Cd<sub>4</sub>SeTe<sub>3</sub> in #7, As replacing Te (AsTe) (site 2 of 3), on 1 of 12 sublattice sites
functional: r2SCAN+rVV10
substitution energy E<sub>sub</sub>: 1.53 eV

palladium copper boride Pd<sub>5</sub>Cu<sub>5</sub>B<sub>2</sub> in #216, C replacing B (CB), on 1 of 4 sublattice sites
functional: r2SCAN
substitution energy E<sub>sub</sub>: 2.13 eV

NaBeSb in P63/mmc, Ge substituting for Sb, 1 in 8
functional: PBEsol
remark: doubtful
substitution energy E<sub>sub</sub>: 1.12 eV

ilmenite-type MgSiO<sub>3</sub>, Cd replacing Si (CdSi), on 1 of 8 sublattice sites
functional: r2SCAN+D3(BJ)-ATM
remark: doubtful: it includes the strain energy of another functional's geometry
substitution energy E<sub>sub</sub>: 9.69 eV